DFT results

Formula; Case; Functional; Remark; Barrier to hop into a neighbouring Zr vacancy [eV]
Rh on Zr's site in amorphous Zr41Si11N48; mean over sites; r2SCAN meta-GGA; "not checked against measurements; a learned potential made the glass; some hops don't start from their lowest state; sites were chosen for an easy hop of the host's atom"; 1.25